Computed values

Ba2S5Sn2 in C2/m; r2SCAN+rVV10; colour CIELAB (L*) 69; colour CIELAB (a*) 0.00; colour CIELAB (b*) 25; colour CIELAB (C*) 25
FeGaO6Sb in C2/c; r2SCAN+U; energy of formation -1.56 eV/atom
B2FeTi2 in P4/mbm; DFT-r2SCAN; states at the Fermi level 0.38 per eV per atom
EuLiLuS3 in C2/m; DFT-r2SCAN; states at the Fermi level 0.23 per eV per atom
Mg30ZnCrO32 in P4/mmm; DFT-HSE06; calculated band gap 2.76 eV
Nb4SiC2S in P-6m2; DFT-r2SCAN; interband ε2 (3 eV) 12; interband ε2 (5 eV) 9.8
FeRu2Si in P4/mmm; DFT-r2SCAN; largest spin moment within a sphere 3.14 μB; vs experiment: FeRu2Si (Heusler, L21/B2, Fm-3m): ordered moment 3.7 μB (for Fe, 4.2 K)
B2InMgO6 in R-3; DFT-r2SCAN; quadrupole coupling size (In) 55.1 MHz; highest NQR line (In) 9.18 MHz; field gradient Vzz (B) 2.80 ×10²¹ V/m²; field gradient's asymmetry (B) 0.00; quadrupole coupling size (B) 2.75 MHz; highest NQR line (B) 1.38 MHz